Calculated properties

corundum (aluminum(III) oxide), Y(Al)–Y(Al) complex, charge +1, spin 1/2, about C1 symmetry, nucleus: O with 2 Al at 1.87 to 1.95 Å and 2 Y at 2.13 to 2.24 Å, 2.23 Å from the atom with the most spin; HSE06; p-orbital spin population in the atom's PAW sphere 0.252 electrons
an extra Co atom in amorphous TeO2, charge +2, mean over cells; HSE06 on r²SCAN geometries (remark: not checked against measurements; a learned potential made the glass); overall barrier to travel 10 Å from the most stable position 1.61 eV
(101) face of alpha-cristobalite SiO₂ carrying 4.9 hydroxyls per square nanometre as single silanols, surface O atom (bonded to Si, and to Bi of the adsorbate; 0.4 Å below the adsorbate-free surface's top heavy atom) beside the adsorbed product of the step O-BiCl2* + Sb(SiMe3)3 → O-BiCl(Sb(SiMe3)2)* + SiMe3Cl (earlier: BiCl3 binds at O-H and loses Cl as HCl), surface coverage 0.61 nm⁻²; r²SCAN ΔSCF on r²SCAN+rVV10 geometries (remark: its lab check passed, but had no case like this; the product may have lower forms; less sure, as electrons probably drifted into a level that the hole pulls down); EB(O 1s) (adsorbate-free surface E_vac = 0, calibrated to one experimental line) 536.27 eV; oxygen 1s core-electron binding energy shift (ΔCEBE) from the same level in the substrate -1.70 eV; final-state contribution to the O 1s core-level shift relative to the substrate peak -1.04 eV
amorphous Ga-Zn oxide (Ga:Zn = 5:1), O atom (bonded to 3 Ga at 1.82 to 2.04 Å), defect-free, quenched sample 7; r2SCAN (remark: such values missed their lab check; a learned potential made the glass); C_Q (e²qQ/h) of ¹⁷O 4.94 MHz; quadrupolar asymmetry 0.54
Rh(CH2CHCHCH2)Cp adsorbed on Rh(111) precovered with 12.7 H per nm², 1.57 nm² cell; r²SCAN+rVV10//rev-vdW-DF2 (remark: the same calculation in rev-vdW-DF2 missed its lab check on clean surfaces; the slab's lower magnetic state isn't used); formation energy (against Rh(CH2CHCHCH2)Cp(g)) -2.32 eV; change in E_ads with respect to the pristine surface (positive = less strongly bound) 0.97 eV
m-hafnium(IV) oxide, N(O)–Ti(Hf) complex, charge 0, spin 1/2, on the O site with 3 Hf at a mean 2.08 Å, about C1 symmetry, nucleus: Ti with 6 O at 1.87 to 2.29 Å and 1 N at 1.95 Å, part of the defect, 1.95 Å from the atom with the most spin; PBEsol on HSE06 geometries (remark: this charge is never the stable one); net spin within the atom's Voronoi cell -0.021 electrons
the reaction WOCl4(g) + 7 SiHCl3(g) → WSi2(s) + 4 SiCl4(g) + SiCl3OH(g) + 6 HCl(g); CCSD(T) with measured sublimation enthalpies and rev-vdW-DF2's formation energy of the solid; enthalpy of reaction at 298 K -0.12 eV
individual V atom on a free-standing 1H-MoTe₂ monolayer in which O occupies one Te site of the upper Te plane; r²SCAN+rVV10 (remark: this method missed its lab check); binding energy at the most stable site, relative to the free atom (positive = bound) 3.69 eV; ETS (through-sheet penetration, free atom = 0) -1.17 eV; E_f at the lowest-energy site (μ_V = bulk V) 1.22 eV; energy relative to bulk V at the transition state for passing through 3.74 eV; most favourable site energy, adatom on the perfect sheet taken as zero -1.84 eV; relative energy of the pass-through transition state (zero: adatom on pristine sheet) 0.68 eV
MgZnO₂ (Pmc21) with 12.5% of the Mg sites occupied by In (2.6×10²¹ cm⁻³), ordered alloy supercell, periodic charge-neutral doping, pristine r2SCAN lattice constants, SOC not included; HSE06 on r²SCAN geometries (remark: this method missed its lab check); calculated Eg(charged) − Eg(neutral) for the undoped host with as many extra electrons in jellium -0.304 eV; increase in the optical gap ΔEg,opt (undoped host, equal electron density in jellium) 1.417 eV; optical effective mass for the same electron doping modelled by a uniform neutralising background instead of dopants 0.547 m_0; bare plasma energy of the jellium-doped host at the same electron density 2.58 eV
a-ZrO₂/a-Al₂O₃ stack, O atom (bonded to 1 H at 1.01 Å, 1 Al at 1.82 Å and 1 Zr at 2.41 Å; bonded to the added H; 1.0 Å into the amorphous Al2O3 from the interface) at interstitial H (charge +1; 1.8 Å into the amorphous Al2O3 from the interface) in a stack; HSE06 (remark: one small model of the interface); ground-state intrinsic atomic orbital charge q_IAO of O -0.80 e
amorphous indium gallium oxide with an atomic In:Ga ratio of 2:1, O atom (neighbours In at 2.04 Å (which has 5 O), In at 2.09 Å (6 O), In at 2.13 Å (5 O); 2.42 Å from the defect) at interstitial H (charge -1; as H on metal; nearest metals In at 1.8 Å, In at 2.0 Å, In at 3.0 Å, In at 3.4 Å and Ga at 3.5 Å); r2SCAN (remark: such values missed their lab check; a learned potential made the glass; usually not the lowest form at this charge; includes a lasting rearrangement of the glass); C_Q (e²qQ/h) of ¹⁷O 6.79 MHz; quadrupolar asymmetry 0.18
Br at the Σ3 (112)[1-10] symmetric tilt grain boundary in bcc Mo, substituting on the most open Mo site, one solute atom per 0.73 nm²; r2SCAN (remark: this method missed its lab check); impurity segregation energy with respect to the substitutional position in bulk Mo (negative = attractive) -0.31 eV
c-elemental silicon, Bi(Si)–V(Si) complex, charge +1, spin 1, about Cs symmetry, nucleus: Si with 4 Si at 2.36 Å, 5.92 Å from the atom with the most spin, mean of 2 alike; HSE06 (remark: the ground state is unsure; the isotropic part lacks core polarization); isotropic HFCC of ²⁹Si -4.61 MHz; ²⁹Si anisotropic HFCC A_aniso (A∥ = A_iso + 2A_aniso) -1.11 MHz
zinc-blende Ge₀.₅Si₀.₅, point defect Rh(Ge), ordered structure, neutral charge state with 1 unpaired electron; r2SCAN (remark: rough, as its electronic state depends on the k-points); on-site force constant of Rh along the softest direction 13.8 eV/Å²; middle eigenvalue of the on-site force-constant matrix of Rh 13.8 eV/Å²; maximum principal value of the onsite force-constant tensor Φii of the rhodium atom 16.7 eV/Å²
amorphous InGaZnO₄ cooled from the melt at 3 K/ps, O atom (bonded to 2 In, 1 Ga and 1 Zn; 2.57 Å from the defect) at an O vacancy holding one H (charge -1; as H on metal; the missing O was bonded to 1 In, 1 Ga and 1 Zn; nearest metals Ga at 1.6 Å, In at 1.9 Å, Zn at 1.9 Å, Ga at 3.2 Å and In at 3.5 Å); HSE06 on r²SCAN geometries (remark: such values missed their lab check; a learned potential made the glass; metals trap two of the electrons, and in HSE06 such forms are almost never as stable as charge +1; includes a lasting rearrangement of the glass); C_Q (e²qQ/h) of ¹⁷O 6.31 MHz
amorphous In-Ga-Zn oxide (In:Ga:Zn = 2:3:1), Ga atom (neighbours O at 1.82, 1.82, 1.82 and 1.91 Å; nearest metal Zn at 3.04 Å; 2.25 Å from the defect) at an O vacancy (charge +2; the missing O was bonded to 2 In, 1 Ga and 1 Zn; nearest metals In at 2.1 Å, Ga at 2.2 Å, In at 2.3 Å, Zn at 2.6 Å and In at 3.2 Å); LAK on r²SCAN geometries (remark: such values missed their lab check; a learned potential made the glass; the sign means little, as η is near 1); C_Q(⁷¹Ga) 23.0 MHz; quadrupolar asymmetry 0.96